DFT results

Task: estimate the LDA result for rhombohedral Ga4AlN4As [R3m].
Answer: electronic DOS in a window of about ±0.2 eV centered on the Fermi energy 0.134 states/eV per atom

Q: What does evGW0@r2SCAN give for rhombohedral In3AlN4 [R3m]?
A: The calculated E_g is 0.8 eV.

Task: estimate the HSEsol result for tetragonal Ag4TeSe [P4mm].
Answer: calculated E_g (direct) 2.459 eV

Q: What does r2SCAN give for orthorhombic MgCdZn3Se5 [Imm2] (remark: without LO-TO splitting)?
A: The highest-frequency Γ mode without LO–TO splitting is 330 cm^-1.

Q: What does r2SCAN give for Cs2CaMgAs2 [P-4m2]?
A: The CBM effective mass is 0.23 m_0.

Task: estimate the r2SCAN result for monoclinic Pt5Sn [C2/m].
Answer: mean atomic volume 16 Å³ per atom

Q: What does r2SCAN+D3(BJ) give for trigonal HfSn2Te6 [P-3m1] (remark: without LO-TO splitting)?
A: The highest-frequency Γ mode without LO–TO splitting is 195 cm^-1.

Q: What does PBEsol give for rhombohedral LaY2Al9 [R-3m]?
A: The calculated E_g is 0.0 eV.

Task: estimate the PBEsol result for TaAu5 [C2/m] (-1.5% biaxial strain in the (001) plane) (remark: without LO-TO splitting).
Answer: highest-frequency Γ mode without LO–TO splitting 166 cm^-1

Task: estimate the WC result for SrAg2Se2 [P-3m1].
Answer: orientationally averaged effective hole mass (harmonic average) 0.160 m_0

Q: What does PBEsol give for monoclinic Ca2O2Cl3 [C2/m]?
A: The mean atomic volume is 22 Å³ per atom.

Task: estimate the r2SCAN result for cubic MgAuCuGa [F-43m].
Answer: electronic DOS in a window of about ±0.2 eV centered on the Fermi energy 0.209 states/eV per atom and average Fermi velocity 13.18 10⁵ m/s

Task: estimate the r2SCAN result for monoclinic CsRbSn2O3 [C2].
Answer: CBM effective mass 0.99 m_0

Q: What does SevenNet-0 (machine-learned potential) give for hexagonal Pd3Al [P63/mmc]?
A: The lowest optical phonon frequency at Γ (imaginary shown as negative) is -47.49 cm^-1.

Q: What does PET-OMAD-S (machine-learned potential) give for rhombohedral Sr2SbI [R-3m]?
A: The mean atomic volume is 38 Å³ per atom.

Task: estimate the TASK result for monoclinic GaAlB2Sb4 [Cm].
Answer: orientationally averaged effective hole mass (harmonic average) 0.127 m_0